Computed values

[LDA] (110) In₂Ir surface (Fm3̄m, no. 225), 8.9 Å film: work function = 4.61 eV
[r2SCAN] Ni₂Pt₅Si (Pbam, no. 55), neutral Pt vacancy (VPt) (next to 4 Ni, 6 Pt and 2 Si), 32-atom cell: density of states within about 0.4 eV of the Fermi energy = 0.698 states/eV per atom, spin polarisation of the electronic states near the Fermi level = -44.83 %, total spin moment ms of the cell = 10.67 μ_B, largest atomic spin magnetic moment = 1.105 μ_B